Computed values

OFR2 run on cubic Ca3GaO (Pm-3m) finished: formation energy = -1.41 eV/atom
SevenNet-l3i5+D3(BJ) (machine-learned potential) run on trigonal Ba3Ga3Ge2SbO14 (P321) finished: formation energy = -2.23 eV/atom